First-principles data

When delafossite CuInO2 [R-3m] is calculated with HSE06 hybrid DFT, the calculated band gap is 1.70 eV.

We ran TASK on F6 Ge1 Li1 Rb1 [P312] ([0001], [1-100] shear strain component = +3.6%) and found that its calculated band gap is 9.32 eV.